{"formula": "L12 NbZn3", "xc": "WC", "electronic density of states near the Fermi level (within about 0.2 eV) [states/eV per atom]": 0.343, "average Fermi velocity [10⁵ m/s]": 5.546, "Hill shear modulus [GPa]": 80.63, "modulus of elasticity (Hill average) [GPa]": 202.8, "c11 [GPa]": 218.0, "c12 [GPa]": 100.1}
{"formula": "hcp Ru", "sg": "P63/mmc", "xc": "DFT-PBE", "frequency of the lowest Γ-point optical mode (negative values denote imaginary frequencies) [cm-1]": 188.2}
{"formula": "Ag3Sn", "sg": "I4/mmm", "measured": "Ag3Sn (Cu3Ti type (oP8), Pmmn): density 9.93 g/cm³", "xc": "DFT-PBEsol", "theoretical density [g/cm3]": 10.09, "mean nearest-neighbour (NN) spacing [angstrom]": 2.937, "unit-cell parameter a [angstrom]": 4.224, "c-axis length [angstrom]": 8.163, "average of the 12 shortest interatomic distances from the Ag site [angstrom]": 2.953}
{"formula": "CuAu-type NaBi", "xc": "PBE+D3", "atomic volume [Å3/atom]": 28}